We ran r²SCAN on interfacial Si in the Cu(111)/Si3N4(0001) coincidence interface (beta polymorph of Si3N4) (1 solute per 0.50 nm², 9:1 surface unit cell match, twist angle 0°, Si3N4 strain -0.3% and -0.3%) (remark: not checked against measurements; an idealized interface, with no sites tried inside the Si3N4; the fracture surfaces are metastable; the conductor would break within itself first; includes a transfer of charge that parted faces wouldn't have) and found that its surface segregation energy, substitutional solute in bulk Cu to the Si3N4 fracture surface, negative if bound is -0.54 eV.
We ran PBEsol on r2SCAN geometries on Li on Si's site in ZrSi2 (space group Cmcm) (the lowest of the inequivalent sites) (remark: not checked against measurements) and found that its solution energy of Li relative to bulk Li and bulk Si is 0.51 eV.
We ran r2SCAN with a full core hole on an O atom (neighbours Ga at 1.82 Å (which has 4 O), Ga at 1.87 Å (4 O), In at 2.27 Å (6 O); 2.66 Å from the defect) at an O vacancy (charge +2; the missing O was bonded to 2 Ga and 1 Zn; nearest metals Ga at 2.5 Å, Zn at 2.7 Å, Ga at 2.7 Å, Ga at 2.9 Å and Ga at 3.1 Å) in amorphous In-Ga-Zn-O (In:Ga:Zn = 1:2:1) (spectral broadening 1 eV, measured ZnO peak used as the energy calibration standard) (remark: such values missed their lab check; a learned potential made the glass) and found that its leading-edge position of the O K-edge XAS at σ_abs = 0.25 Mb is 532.32 eV, its normalized first moment of the O K-edge XAS spectrum over 528–548 eV is 538.15 eV, its position of the 1st of 2 absorption peaks at the O K edge is 534.0 eV and its energy of the 2nd of 2 peaks in the O K-edge XANES is 537.3 eV.
We ran r2SCAN+rVV10 on a W vacancy near the interface of amorphous HfO2 on monolayer WSe2 (3.2 Å into the monolayer WSe2 from interface 2, at a site bonded to 6 Se) (remark: one site in one model; the carrier is trapped on other atoms nearby; the same calculation in HSE06 missed its lab check) and found that its U_eff = E(q+1) + E(q−1) − 2E(q) at q = 0 is 0.40 eV.
When an In atom (bonded to 5 O; to 4 O without the defect; 3.64 Å from the defect) at an O vacancy holding one H (charge +1; as H on metal; the missing O was bonded to 4 In; nearest metals In at 2.0 Å, In at 2.0 Å, In at 2.3 Å, In at 3.6 Å and In at 3.6 Å) in amorphous In-Ga-Zn-O (In:Ga:Zn = 5:1:3) is calculated with r²SCAN (remark: such values missed their lab check, which had only other elements; a learned potential made the glass), the C_Q (e²qQ/h) of ¹¹⁵In is 222 MHz and the electric field gradient asymmetry parameter is 0.87.
We ran r²SCAN on the complex formed by Zn on the Ga site and Li on the Ga site in wurtzite GaN (μ_tot(q = -2) = 1 μB, μ_tot(q = -3) = 0 μB) (remark: the pair isn't bound at some charges; other motions may carry the capture; such barriers missed their lab check, and real ones can be far lower) and found that its Marcus barrier height for hole trapping at the defect with charge -3 is 0.54 eV.
We ran transition-state theory on r2SCAN+rVV10 on the ligand transfer F* + BCl3 → Cl* + BFCl2, which hands Cl to a top Al atom (originally bonded to 2 O and 2 F) on fluorinated alpha-Al2O3(0001), 10.2 F/nm² (1.37 nm^2 surface supercell) (remark: this method missed its lab check on barriers; a lower path may exist; the starting site has a lower form) and found that its base-10 logarithm of the forward rate per unoccupied site in s⁻¹, from the gas at 1 Torr, 350 °C is 4.2.
We ran HSE on an O vacancy near the interface of orthorhombic HfO2(100) on amorphous SiO2 (1.8 Å into the orthorhombic HfO2 from interface 2, at a site bonded to 3 Hf) (remark: one site in one model) and found that its total spin magnetisation in charge state -2 is 0.00 Bohr magnetons and its minimum hafnium–hafnium separation across the vacancy in the -2 charge state is 3.10 Å.
When an Al atom (in C2H6Al; bonded to 2 C, and to 2 As of the surface) of the adsorbed product of the step AlMe3 → AlMe2* + Me* on clean InAs(110) slab (0.64 nm⁻² coverage) is calculated with r2SCAN on r2SCAN+rVV10 geometries (remark: the product may have lower forms), the ground-state QTAIM charge of Al is 2.16 e, the Bader charge on core-ionised Al, counting the hole's positive charge is 1.69 e and the adsorbate's uptake of Bader electrons in response to core ionisation (overstates the charge transfer) is 0.99.
We ran BEEF-vdW on rev-vdW-DF2 geometries on an ordered monolayer of the alkyne C8H6 (R-C≡CH → RCC* + ½ H2, R = phenyl) on unmodified silver (111) (remark: this kind of calculation missed its lab check) and found that its packing density with the lowest energy per molecule among 3.47, 3.97 and 4.63 is 4.63 molecules/nm².
We ran r2SCAN+rVV10 on the band of the antisymmetric C-H stretch of CH3 bonded to C (2 modes per cell) at the reacting site before the step O-H* + O-Si(nPr)Cl2* → (O)2Si(nPr)Cl* + HCl (earlier: Si(nPr)Cl3 binds at O-H and loses Cl as HCl) on amorphous SiO2 with 4.1 OH/nm² (supercell cross-section 1.5 nm²) (remark: not checked against measurements; one small patch, and a learned potential made the glass) and found that its surface-normal component of the infrared intensity per cell is 9.7 km/mol.
When Si dangling bond back-bonded to two Si and one O near the HfSiO4/Si(001) interface (0.6 Å into the Si from interface 2, the lower (001) face of Si against HfSiO4, total charge 0, reaction: Si• + H2S → Si-SH + H) is calculated with HISS (remark: one path at one site in one model; the bonds that change differ from those named; the released atom ends up bonded, not free; not checked against measurements), the energy of the transition state with respect to the neutral dangling bond plus free H2S is 1.53 eV and the energy of the final state with respect to the neutral dangling bond plus free H2S is 0.49 eV.